DFT results

Within r2SCAN, Y5Ir2In in I4/mcm is found to have an EFG Vzz (Ir) of -15.0 ×10²¹ V/m², a (Vxx − Vyy)/Vzz at the Ir site of 0.21, a size of the Ir NMR quadrupolar coupling CQ of 295 MHz and a frequency of the uppermost Ir NQR line of 149 MHz.